Simulation summary

TiN(111) slab capped by a complete O plane in place of the next N plane, with one O–H bond per three capping O atoms, surface Ti atom (bonded to 3 O, and to 2 O of the adsorbate; 0.6 Å above the adsorbate-free surface's top heavy atom) beside reacted O2 (turned into HO2 (with H from the slab, on Ti)), adsorbed at an areal density of 1.08/nm²
functional: r²SCAN on r²SCAN+rVV10 geometries
remark: an idealized termination; other products may be lower
Bader atomic charge q(Ti) in the electronic ground state: 2.20 e
net Bader charge of the core-ionized titanium atom, core-hole charge included: 1.85 e

bare (001) surface of C54-TiSi2, surface Ti atom (bonded to H and 8 Si, and to C and Ga of the adsorbate; 0.1 Å above the adsorbate-free surface's top heavy atom) beside intact adsorbed GaEt3, adsorbed at an areal density of 0.64/nm²
functional: r²SCAN on r²SCAN+rVV10 geometries
remark: the thin slab distorts; the surface is metastable, as it has a lower form; at best metastable, as a reacted form is lower
Bader atomic charge q(Ti) in the electronic ground state: 1.32 e
net Bader charge of the core-ionized titanium atom, core-hole charge included: 0.91 e